Calculated properties

HSE06 gives HfAl$_{2}$Ga in F222, orthorhombic (remark: doubtful: it includes the strain energy of another functional's geometry) an alloy formation enthalpy from the I4/mmm parent compounds HfGa$_{3}$ and HfAl$_{3}$ of 5.545 meV atom⁻¹.